{"formula": "ordered RhPdSb₀.₅As₀.₅", "sg": "P4mm", "case": "uniaxially strained by +1% along [110]", "xc": "DFT (PBEsol)", "DOS within ~0.2 eV of EF [states/eV per atom]": 0.157, "strain energy per atom [meV per atom]": 0.933, "longitudinal stress in uniaxial tension (+) or compression (−) [GPa]": 1.795}